With ωB97M(2) with measured sublimation enthalpies, we obtain for the conversion of MoCl5(g) + 5/2 Al(CH3)3(g) into Mo(s) + 5/2 Al(CH3)2Cl(g) + 5/2 CH3Cl(g) (remark: the same calculation in ωB97M-V missed its lab check) a change in enthalpy on reaction, ΔH, at 298 K of -2.91 eV. With ωB97M-V/C-PCM//B3LYP-D4, we obtain for the aqueous oxidation of the Si-P bond of SiH2(OH)-PH2 (a cluster model of phosphorus-doped silicon) by peracetic acid (3 extra explicit H2O, [etchant] = 1 M, multistep oxidation pathway) (remark: this method missed its lab check; no saddle was found, so a constrained structure stands in for it) a ΔG(isolated reactants → TS3) at 25 °C with Si-O bond breaking and H transfer in TS3 of -253.8 kJ/mol. With PBEsol on r2SCAN geometries, we obtain for Ir at an Ti site in a-Ti42C17N41 (averaged over sites) (remark: not checked against measurements; a learned potential made the glass; sites were chosen for an easy hop of the host's atom) a barrier to jump into a neighbouring Ti vacancy of 1.11 eV. With r2SCAN+rVV10, we obtain for the reaction [CHO2]* + HfCp(NMe2)3 → NMe2* + [CHO2]Hf(C5H5)(NMe2)2* (HfCp(NMe2)3 = (cyclopentadienyl)tris(dimethylamido)hafnium) at a full inhibitor layer of HCOOH (bound by HCOOH → CHO2* + ½ H2; 6.7 per nm²), less one molecule per cell, on clean (111) surface of copper (1.48 nm² of surface per supercell) (remark: an unconfirmed saddle) a Bader net atomic charge of the reacting Cu at the saddle point of 0.22 e, a Bader net atomic charge of the reacting O at the saddle point of -1.29 e, a Bader net atomic charge of the reacting Hf at the saddle point of 2.40 e and a Bader net atomic charge of the reacting N at the saddle point of -1.09 e. Calculations on thallium-doped In2O3 (Ia-3) with [Tl_In] = 1.9×10²¹ cm⁻³ (6.25% of that sublattice) (ordered neutral dopants, site CN = 6 (O neighbors), undoped-host lattice (r2SCAN), site sym. 2, w/o SOC) with HSE06 on r2SCAN geometries (remark: not checked against measurements) yield a calculated band gap Eg of the undoped host of 2.587 eV. Calculations on the reaction Si-O + HF → Si-F + H-O of one molecule with one Si-O bond in standard-density a-SiO2 network prepared by the bond-switch technique (for the bond with the lowest-energy transition state found) with r2SCAN+rVV10 (remark: barely checked against measurements; the glass is a bond-switching model; probably about 0.2 eV too low, to judge by coupled cluster on molecules; the attacked bond doesn't fully break) yield an E_act with respect to the molecule's most favorable state next to the bond of 0.62 eV. With PBEsol (partly with r2SCAN force constants) + T-matrix and Boltzmann transport, we obtain for Cr_In in rhombohedral ZnInGaO4 (space group R3m, #160) (ordered host lattice, charge-neutral defect with 3 unpaired electron spins, N_defect = 1 x 10^20 cm^-3) (remark: the same calculation in r2SCAN missed its lab check; leaves out scattering by the defect's spin or reorientation; the real, disordered material conducts heat much less well) an in-plane (⊥ c) lattice thermal conductivity at 300 K of 23.7 W m⁻¹ K⁻¹ and a κph(300 K) along c of 17.8 W m⁻¹ K⁻¹. Calculations on a V_O-H_i pair in ferroelectric orthorhombic HfO2 (ground-state structure at each charge state q) with r²SCAN (remark: its two charges lie on unlike sites or axes; not checked against measurements) yield a transition level ε(-/3-) measured from the VBM of 4.72 eV, a pressure coefficient of the energy separation from the VBM up to the (-1/-3) level of 20 meV/GPa and a ∂(E_CBM − ε(-1/-3))/∂P of -9 meV/GPa. With r2SCAN-D4/SMD//B3LYP-D4, we obtain for the aqueous cleavage of the Si-N bond of Si(OH)3-NH2 (a cluster model of silicon nitride) by NH2OH (by its O) (3 additional explicit water molecules, 1 M etchant, associative pathway, not the lowest path found) (remark: this method missed its lab check; ωB97M-V's Si-N barriers are far below those from measured etch rates) a Δ‡G at 25 °C (greatest increase from the reactants or any preceding local minimum) of 36.7 kJ/mol. Calculations on interstitial molecular O2 in amorphous indium zinc oxide (In:Zn = 1:5) (at a site beside a void where it rests at charge 0 as a triplet O2 molecule, with O bonded to In at 2.62 Å, and O bonded to Zn at 2.44 Å, Fermi level at the conduction band minimum, against O2 gas) with HISS (remark: a learned potential made the glass; not checked against measurements, and a related check on crystals missed; without dispersion; one site in one model) yield an E_f (q = 0) of 0.99 eV. Calculations on the Ag solute atom at the (0001) surface of hexagonal Ru (space group P63/mmc, #194) (unreconstructed vicinal (01-19) surface, alternating A and B steps, mean terrace width 10.5 Å, Ag substituting for a surface Ru atom at the foot of the close-packed B step (triangular microfacet), one Ag per 8.1 Å of step length) with GGA-PBEsol (remark: converged only to about 0.04 eV) yield a work function minus that of the bare surface of 0.01 eV. With scalar-relativistic Hartree-Fock, we obtain for an isolated pair of neutral Ar and Re atoms (lowest electronic state found, spin-unrestricted) (remark: unlike r2SCAN's) a net number of unpaired electrons at 1.1 Å of 3, a net number of unpaired electrons at 1.2 Å of 3, a net number of unpaired electrons at 1.6 Å of 5 and a net number of unpaired electrons at 1.8 Å of 5. Calculations on the reaction [C4H10O3Si]H* + MoO2Cl2 → [C4H10O3Si]MoO2Cl* + HCl at a full inhibitor layer of butyltrihydroxysilane (bound by Si(nBu)(OH)3 + NH2* → SiC4H11O3* + NH3; 3.4 per nm²) on a-Si3N4 slab terminated by NH2 (4.3 nm⁻²) and NH (4.3 nm⁻²) (1.16 nm² periodic slab, gas held at 10 Pa) with transition-state theory on HSE06-D3(BJ)//r2SCAN+rVV10 (remark: not checked against measurements; an unconfirmed saddle; its edge-sharing tetrahedra may be unusually reactive; one patch of a glass that a learned potential made; the separated products may be too high; the slab has a lower form; with estimated vibrations) yield a lg(r_net / s⁻¹) per site, competing pathways excluded, T = 250 °C of -1.5, a lg(r_net / s⁻¹) per site, competing pathways excluded, T = 400 °C of -1.3 and a lg(r_net / s⁻¹) per site, competing pathways excluded, T = 550 °C of -1.2. With PBE0-D3(BJ), we obtain for the gas-phase reaction Y(guan)3 → Y(guan)2 + guan (guan: N,N'-diisopropyl-2-dimethylamidoguanidinato) (remark: not checked against measurements; the functionals disagree widely) a bond dissociation energy at 298 K (as an enthalpy) of 482.2 kJ/mol and a ΔS_rxn at 298 K and 1 bar of 254 J/(mol K). Calculations on S_Si in Si (defect charge +1, spin magnetic moment 1 μB) with HSE06 (partly with r2SCAN force constants) + T-matrix (remark: not checked against measurements; leaves out scattering by the defect's spin or reorientation; from a small supercell, whose images affect the defect strongly) yield a frequency of resonant phonon scattering of 2.4 THz. With B2GP-PLYP-D3(BJ)//ωB97X-D3(BJ), we obtain for the gas-phase dissociative ionization e⁻ + Ti(C5Me5) → Ti + C5Me5⁺ + 2 e⁻ (remark: not checked against measurements; a ground state's spin is unsure) a thermochemical reaction threshold ΔE(0 K) of 10.03 eV.